1. Co4Zn5 (I4/mmm): r2SCAN + SOC magnetocrystalline anisotropy constant 0.017 MJ/m³, E_MCA 0.0030 meV per magnetic atom
2. monoclinic Li₄AlOsO₆ (C2, #5), 189Os Mössbauer effect: r2SCAN nuclear quadrupole coupling constant of osmium 4.33 mm/s, Os-site Vzz 6.08 ×10²¹ V/m², quadrupole asymmetry parameter for osmium 0.30